r2SCAN+rVV10 shifted to the HSE06 gap gives europium bismuth iodide (Eu4BiI5) [C2/m, monoclinic] a refractive index at long wavelengths of 2.29, an electronic permittivity of 5.24, a refractive index at 589 nm of 2.41, a birefringence at long wavelengths of 0.163, a birefringence at 589 nm of 0.248 and an onset of direct absorption at 1 per μm of 1.54 eV.

r2SCAN shifted to the HSE06 gap gives barium copper sulfide (BaCu2S2) [P-3m1, trigonal] a refractive index at long wavelengths of 2.72, an electronic permittivity of 7.41, a refractive index at 589 nm of 3.17, a birefringence at long wavelengths of 0.159, a birefringence at 589 nm of 0.406 and an onset of direct absorption at 1 per μm of 2.09 eV.